Calculated properties

(001)-oriented LaCo4B4 surface (space group P42/n), slab thickness = 7.5 Å
functional: MACE-MPA-0 (machine-learned potential)
surface energy: 2.29 J/m2

Ta6MoW4Co (space group Imm2)
functional: PET-OMat-S (machine-learned potential)
formation energy: -0.10 eV/atom

RhPd4 (space group R-3m), neutral N interstitial, 35-atom cell
functional: r²SCAN+SOC
density of states within about 0.4 eV of the Fermi level: 1.544 states/eV per atom

LiAlSiGeO6 (space group P2)
functional: PBEsol
mean distance from Si to its 4 nearest neighbours: 1.624 Å
mean distance from Ge to its 4 nearest neighbours: 1.734 Å

In4AlGaAs4Sb2 (space group C2/m)
functional: PET-OMAD-S (machine-learned potential)
bulk modulus: 63 GPa

CoPtCuAl5 (space group P4mm), (110) surface, 10.0 Å film
functional: HSE12s
theoretical band gap: 0.00 eV

Ti5Al2CN2 (space group R-3m), neutral vacancy on the titanium sublattice (VTi) (next to 3 N), 40 atoms per supercell
functional: r2SCAN
mean outward shift of the defect site's first shell of neighbours: 0.067 Å
largest shift of a host atom: 0.081 Å

LaRuIn4, (001) film, about 15 Å thick (on the ordered crystal's own axes), with Sn for the outermost In
functional: vdW-DF-cx
work function: 3.42 eV